Computed values

Calculations on Hg7K2 (P-3m1, No. 164) with r2SCAN meta-GGA yield a plasma energy of 3.97 eV, an RMS Fermi velocity of 7.60 ×10⁵ m/s, a λ × ρ_0 of 24.5 ×10⁻¹⁶ Ω m², a minimum plasma frequency of 3.78 eV, a maximum plasma frequency of 4.06 eV and a product of resistivity and electron mean free path along the most favourable axis of 24.5 ×10⁻¹⁶ Ω m².
Calculations on AuCu4Pd7 (P-3m1, No. 164) with r2SCAN meta-GGA yield a plasma energy of 3.71 eV, an RMS Fermi velocity of 3.30 ×10⁵ m/s, a λ × ρ_0 of 14.0 ×10⁻¹⁶ Ω m², a minimum plasma frequency of 3.49 eV, a maximum plasma frequency of 4.12 eV and a product of resistivity and electron mean free path along the most favourable axis of 11.8 ×10⁻¹⁶ Ω m².
Calculations on RhMo3Ti4 (Pmmm, No. 47) with r2SCAN meta-GGA yield a plasma energy of 5.88 eV, an RMS Fermi velocity of 4.18 ×10⁵ m/s, a λ × ρ_0 of 6.64 ×10⁻¹⁶ Ω m², a minimum plasma frequency of 4.73 eV, a maximum plasma frequency of 7.13 eV and a product of resistivity and electron mean free path along the most favourable axis of 4.58 ×10⁻¹⁶ Ω m².
With r2SCAN meta-GGA, we obtain for NiCo5Zr6 (Immm, No. 71) a plasma energy of 3.79 eV, an RMS Fermi velocity of 3.85 ×10⁵ m/s, a λ × ρ_0 of 14.4 ×10⁻¹⁶ Ω m², a minimum plasma frequency of 3.49 eV, a maximum plasma frequency of 4.02 eV and a product of resistivity and electron mean free path along the most favourable axis of 12.6 ×10⁻¹⁶ Ω m².
Calculations on Ir6NbHf (P4/mmm, No. 123) with r2SCAN meta-GGA yield a plasma energy of 5.40 eV, an RMS Fermi velocity of 6.05 ×10⁵ m/s, a λ × ρ_0 of 11.1 ×10⁻¹⁶ Ω m², a minimum plasma frequency of 5.30 eV, a maximum plasma frequency of 5.45 eV and a product of resistivity and electron mean free path along the most favourable axis of 11.1 ×10⁻¹⁶ Ω m².
With r2SCAN meta-GGA, we obtain for Ni12Co5Y2 (R-3m, No. 166) a plasma energy of 3.45 eV, an RMS Fermi velocity of 2.56 ×10⁵ m/s, a λ × ρ_0 of 15.3 ×10⁻¹⁶ Ω m², a minimum plasma frequency of 3.40 eV, a maximum plasma frequency of 3.48 eV and a product of resistivity and electron mean free path along the most favourable axis of 14.8 ×10⁻¹⁶ Ω m².
Calculations on InZn7 (Fm-3m, No. 225) with r2SCAN meta-GGA yield a plasma energy of 11.59 eV, an RMS Fermi velocity of 16.7 ×10⁵ m/s and a λ × ρ_0 of 6.24 ×10⁻¹⁶ Ω m².
With r2SCAN meta-GGA, we obtain for RuLaH5 (P2_1/m, No. 11) a plasma energy of 1.47 eV, an RMS Fermi velocity of 2.06 ×10⁵ m/s, a λ × ρ_0 of 54.9 ×10⁻¹⁶ Ω m², a minimum plasma frequency of 0.90 eV, a maximum plasma frequency of 1.92 eV and a product of resistivity and electron mean free path along the most favourable axis of 34.5 ×10⁻¹⁶ Ω m².
Calculations on Mg3Hg (R32) with r2SCAN meta-GGA yield a plasma energy of 4.49 eV, an RMS Fermi velocity of 6.70 ×10⁵ m/s, a λ × ρ_0 of 17.9 ×10⁻¹⁶ Ω m², a minimum plasma frequency of 4.19 eV, a maximum plasma frequency of 4.63 eV and a product of resistivity and electron mean free path along the most favourable axis of 17.4 ×10⁻¹⁶ Ω m².
Calculations on V3Rh3Ir2 (Immm) with r2SCAN meta-GGA yield a plasma energy of 4.64 eV, an RMS Fermi velocity of 3.77 ×10⁵ m/s, a λ × ρ_0 of 9.79 ×10⁻¹⁶ Ω m², a minimum plasma frequency of 3.29 eV, a maximum plasma frequency of 5.22 eV and a product of resistivity and electron mean free path along the most favourable axis of 7.87 ×10⁻¹⁶ Ω m².
Calculations on InBi3Ag3Se8 (R-3m, No. 166) with r²SCAN+rVV10 yield a plasma energy of 2.81 eV, an RMS Fermi velocity of 5.31 ×10⁵ m/s, a λ × ρ_0 of 34.6 ×10⁻¹⁶ Ω m², a minimum plasma frequency of 2.60 eV, a maximum plasma frequency of 2.91 eV and a product of resistivity and electron mean free path along the most favourable axis of 32.8 ×10⁻¹⁶ Ω m².
With r²SCAN+rVV10, we obtain for Ti3Te2 (I4/mmm, No. 139) a plasma energy of 1.93 eV, an RMS Fermi velocity of 2.16 ×10⁵ m/s, a λ × ρ_0 of 31.6 ×10⁻¹⁶ Ω m², a minimum plasma frequency of 0.93 eV, a maximum plasma frequency of 2.27 eV and a product of resistivity and electron mean free path along the most favourable axis of 23.4 ×10⁻¹⁶ Ω m².